Simulation summary

- CaAgAs in P4/nmm: r2SCAN formation energy from the elements -0.9 eV/atom
- Ca<sub>5</sub>Si<sub>2</sub>As<sub>6</sub> in Pbam: r2SCAN elastic stiffness C44 30.9 GPa, elastic stiffness C55 25.1 GPa, elastic stiffness C66 43.7 GPa
- Ag<sub>2</sub>(NH<sub>3</sub>)<sub>4</sub>SO<sub>4</sub> in P-42<sub>1</sub>c: r²SCAN+rVV10 absolute value of eQV_zz/h at the sulfur nucleus 0.140 MHz, highest nuclear quadrupole resonance frequency of sulfur 0.070 MHz
- Na<sub>2</sub>CdIrCl<sub>8</sub> in P2/m: r²SCAN+rVV10 shortest Ir–Cl bond length 2.31 Å, shortest Cd–Cl bond length 2.45 Å, shortest Na–Cl bond length 2.65 Å
- MgPt9Al2 in P4/mmm: r2SCAN shortest Pt–Al bond length 2.72 Å, shortest Pt–Pt distance 2.74 Å, shortest Mg–Pt bond length 2.76 Å
- La<sub>5</sub>Ni<sub>2</sub>As in I4/mcm: r2SCAN shortest Ni–Ni distance 2.84 Å, shortest La–Ni bond length 2.95 Å, shortest La–As bond length 3.25 Å
- C<sub>5</sub>H<sub>9</sub>N<sub>2</sub>NaO<sub>6</sub> in P-1: r²SCAN+rVV10 Bader volume averaged over Na sites 8.4 Å3, Bader volume averaged over C sites 9.0 Å3, Bader volume averaged over O sites 18.3 Å3, Bader volume averaged over N sites 10.8 Å3, Bader volume averaged over H sites 3.1 Å3
- KInZrF<sub>6</sub> in P-31c: r2SCAN shortest Zr–F bond length 2.02 Å, shortest K–F bond length 2.69 Å, shortest In–F bond length 2.75 Å
- NbSnBi in Fddd: r2SCAN interband part of Im ε(ω) at a photon energy of 0.5 eV 37, interband part of Im ε(ω) at a photon energy of 0.75 eV 40, interband part of Im ε(ω) at a photon energy of 1 eV 38, interband part of Im ε(ω) at a photon energy of 1.25 eV 31, interband part of Im ε(ω) at a photon energy of 1.5 eV 29, interband part of Im ε(ω) at a photon energy of 2 eV 27
- Tl2Ca(CO3)2 in R-3m: r²SCAN+rVV10 per-atom electron population of the occupied O(2p) states 4.8, centre of gravity of the occupied O 2p states with respect to the top of the valence band -3.13 eV
- CaYPdAu in F-43m: r2SCAN D(E<sub>F</sub>) with spin-orbit interaction 0.50 per eV per atom
- Ca3AuIn3Sn2 in P-62m: r2SCAN Bader volume averaged over Ca sites 15.1 Å3, Bader volume averaged over Au sites 30.2 Å3, Bader volume averaged over In sites 26.8 Å3, Bader volume averaged over Sn sites 38.9 Å3
- SrLa<sub>2</sub>As<sub>3</sub> in P-3m1: r²SCAN+rVV10 elastic stiffness C11 90.9 GPa, elastic stiffness C12 38.2 GPa, elastic stiffness C13 47.1 GPa, elastic stiffness C33 78.8 GPa, elastic stiffness C44 36.9 GPa, elastic stiffness C14 15.6 GPa
- FrTl<sub>2</sub>In in P2<sub>1</sub>/m: HSE06 calculated VBM–CBM gap 0.0 eV
- Ti<sub>2</sub>CrGe<sub>2</sub> in P4/mbm: r2SCAN per-atom electron population of the occupied Ge(4p) states 3.1, occupied Ge 4p band center relative to the Fermi level -3.57 eV
- Cs<sub>2</sub>Ce<sub>2</sub>SeS<sub>3</sub> in P3m1: r²SCAN+rVV10 in-plane (ab) hole effective mass 26 mₑ
- ZrTi2Rh in Immm: r2SCAN interband part of Im ε(ω) at a photon energy of 0.5 eV 61, interband part of Im ε(ω) at a photon energy of 0.75 eV 49, interband part of Im ε(ω) at a photon energy of 1 eV 47, interband part of Im ε(ω) at a photon energy of 1.25 eV 41, interband part of Im ε(ω) at a photon energy of 1.5 eV 34, interband part of Im ε(ω) at a photon energy of 2 eV 25
- CuAu6In2 in P42/mnm: r2SCAN partial DOS of Cu 3d states at E<sub>F</sub> per eV and Cu atom 0.076, partial DOS of Au 5d states at E<sub>F</sub> per eV and Au atom 0.066, partial DOS of In 5s states at E<sub>F</sub> per eV and In atom 0.094, partial DOS of In 5p states at E<sub>F</sub> per eV and In atom 0.34
- BaMg<sub>5</sub>In<sub>2</sub> in Immm: r2SCAN per-atom electron population of the occupied Ba(5p) states 6.0, occupied Ba 5p band center relative to the Fermi level -13.96 eV, per-atom electron population of the occupied In(5s) states 1.7, occupied In 5s band center relative to the Fermi level -5.60 eV, per-atom electron population of the occupied In(5p) states 3.8, occupied In 5p band center relative to the Fermi level -1.80 eV
- La<sub>2</sub>Ru<sub>3</sub>Ga<sub>9</sub> in Cmcm, recoil-free γ-ray resonance absorption by ruthenium-99: r2SCAN average Mössbauer isomer shift (IS) referenced to ruthenium metal -0.46 mm/s
- AgBO2 in I-42d: r2SCAN average electron effective mass 0.49 mₑ
- ScRh<sub>2</sub>B<sub>2</sub> in I4/mmm: r2SCAN interband part of Im ε(ω) at a photon energy of 0.5 eV 30, interband part of Im ε(ω) at a photon energy of 0.75 eV 30, interband part of Im ε(ω) at a photon energy of 1 eV 25, interband part of Im ε(ω) at a photon energy of 1.25 eV 14, interband part of Im ε(ω) at a photon energy of 1.5 eV 19, interband part of Im ε(ω) at a photon energy of 2 eV 23
- CsRbMgPb in Ama2: r2SCAN per-atom electron population of the occupied Pb(6p) states 4.0, centre of gravity of the occupied Pb 6p states with respect to the top of the valence band -0.71 eV
- In2Si2O7 in Fd-3m: r2SCAN average In Bader charge 2.03 e, average Si Bader charge 3.33 e, average O Bader charge -1.53 e
- Cm<sub>2</sub>O<sub>2</sub>S in P-3m1: r2SCAN per-atom electron population of the occupied S(3p) states 4.7, centre of gravity of the occupied S 3p states with respect to the top of the valence band -1.74 eV
- NaTl<sub>3</sub>VCl<sub>6</sub> in R-3m: r²SCAN+U+rVV10 average electron effective mass 0.63 mₑ
- CrV2O6 in P-1: r²SCAN+U shifted to the HSE06 gap refractive index at 589 nm for light polarized nearly perpendicular to the ab plane 2.28, real part of the refractive index at 589 nm with the electric field 8° off the b axis 2.29, refractive index at 589 nm nearly normal to the bc plane 2.43
- Cs<sub>3</sub>AsSe<sub>4</sub> in Pnma: r²SCAN+rVV10 shifted to the HSE06 gap refractive index extrapolated to infinite wavelength 2.10, clamped-ion dielectric permittivity ε(∞) 4.41, n at 589 nm 2.25, Δn(λ → ∞) 0.021, refractive-index anisotropy at 589 nm 0.050, direct absorption edge (α = 1 μm⁻¹) 2.65 eV
- K2PuSi2O6 in R-3m: r2SCAN electron eff. mass (ab plane) 37 mₑ, conduction-band effective mass along c 31 mₑ
- BaPdIn in C2/m: r2SCAN partial DOS of Ba 5d states at E<sub>F</sub> per eV and Ba atom 0.43, partial DOS of Pd 4d states at E<sub>F</sub> per eV and Pd atom 0.19, partial DOS of In 5s states at E<sub>F</sub> per eV and In atom 0.056, partial DOS of In 5p states at E<sub>F</sub> per eV and In atom 0.83
- Ag<sub>5</sub>AsSe<sub>4</sub>Cl<sub>2</sub> in Amm2: r²SCAN+rVV10 average Ag Bader charge 0.44 e, average As Bader charge 0.62 e, average Se Bader charge -0.39 e, average Cl Bader charge -0.61 e
- Ca<sub>6</sub>Ag<sub>3</sub>Sn<sub>5</sub> in Cm: r2SCAN elastic stiffness C46 -0.3 GPa